Calculated properties

PbCd₄Te₅ (space group Imm2, No. 44), (100) surface plane, 9.2 Å thin film / HSE06 / calculated smallest direct gap 1.943 eV
MgPSe3 (space group R-3), sheet, 2 layers / MVS / calculated smallest direct gap 2.799 eV
CuZnAs (space group P63mc), (11-20) surface, 8.2 Å film / SCAN+rVV10 / ionization energy 4.69 eV
CsLiTlBi (space group R3m, No. 160), (112̄0) surface plane, 7.3 Å thin film / HSE06 / calculated band gap 0.79 eV
CaIn2Ir4Ge4, (001) film, about 13 Å thick (on the ordered crystal's own axes), with Si for the outermost Ge / r²SCAN / work function 5.00 eV
Co₂NiCu₃ (space group P3m1, No. 156), (112̄0) surface plane, 6.2 Å thin film / vdW-DF-cx / net moment 0.66 μB/atom
ZrNi2Sn (space group P63/mmc) / WC / calculated band gap 0.00 eV; vs observed: ZrNi2Sn (Heusler, Fm-3m): band gap = 0 eV (a metal, no gap)
Nb₅Se₂ (space group I4/mmm, No. 139) / r2SCAN+D3(BJ) / density of states within about 0.4 eV of the Fermi level 0.680 states/eV per atom
Nb₂FePtSn₂ (space group I4̄2d, No. 122) / PBEsol / energy of formation -0.42 eV/atom
CrRuIr₆ (space group P4/mmm, No. 123), Co incorporated on the Ir sublattice (site 1 of 2), on 1 of 24 sublattice sites / r²SCAN / lattice constant a 5.393 Å / lattice constant c 3.814 Å / mean distance from the doped site to its 12 nearest neighbours 2.682 Å / change in volume per atom -0.552 %
BaPtP2 (space group P2/m), Cu substituting for Pt, 1 in 8 / HSE06 / substitution energy 2.22 eV
V2NbTa2C5 (space group I4/mmm), (110) surface, 4.3 Å film / r²SCAN / work function 3.44 eV
CsTlBr₂ (space group R3̄m, No. 166), neutral antisite Cs on the Tl sublattice, 28-atom host supercell / HSE06 / calculated widest gap near the Fermi level 4.341 eV / calculated gap between filled and empty levels 4.341 eV
Ba₃CaMg (space group Cmcm, No. 63), (001) surface plane, 9.3 Å thin film / HISS / work function 2.49 eV
Fe₂Pd₇ (space group Fmmm, No. 69), (001) surface plane, 11.6 Å thin film / HSEsol / net moment 1.06 μB/atom
SrAl₂Po₄ (space group I422, No. 97) / HSE06 / volume 36.0 Å³/atom